formula & case & method & remark & log10 of the rate of crossing the barrier in s⁻¹ (from the gas at 1 Torr, per free site, 25 °C) & log10 of the rate of crossing the barrier in s⁻¹ (from the gas at 1 Torr, per free site, 250 °C) & log10 of the rate of crossing the barrier in s⁻¹ (from the gas at 1 Torr, per free site, 600 °C) & log10 of the rate constant of crossing the barrier in s⁻¹ (from the adsorbed state, 25 °C) & log10 of the rate constant of crossing the barrier in s⁻¹ (from the adsorbed state, 250 °C) & log10 of the rate constant of crossing the barrier in s⁻¹ (from the adsorbed state, 600 °C) \\
\hline
α-cristobalite SiO2(101) at a single-silanol coverage of 4.9 groups/nm² & etch step (*O)2GeF2 + HF(g) → (*O)GeF3 + *OH (HF breaking the Ge-O back bond; once the site has reacted with 1 HF; Ge in place of the reacting Si atom), 1.63 nm² cell & transition-state theory on rev-vdW-DF2//r2SCAN+rVV10 & r2SCAN+rVV10 missed its lab check on barriers & -1.5 & 0.0 & 0.8 & -0.9 & 4.7 & 7.7 \\